First-principles data

* wurtzite aluminium nitride, boron-lithium pair (B(Al)–Li(Al)), charge 0, spin 1, about C1 symmetry, nucleus: Al with 4 N at 1.87 to 1.96 Å, 1.96 Å from the atom with the most spin: r²SCAN on HSE06 geometries (remark: the isotropic part lacks core polarization) isotropic ²⁷Al hyperfine coupling a -12.7 MHz, axial ²⁷Al hyperfine coupling b (A∥ = a + 2b) 0.30 MHz
* alpha-Al2O3 (R-3c), Ca on Al's site, charge +1, spin 1, about C1 symmetry, nucleus: Al with 6 O at 1.80 to 2.16 Å, 2.16 Å from the atom with the most spin: r²SCAN on HSE06 geometries (remark: the isotropic part lacks core polarization) isotropic ²⁷Al hyperfine coupling a -9.15 MHz, axial ²⁷Al hyperfine coupling b (A∥ = a + 2b) 0.18 MHz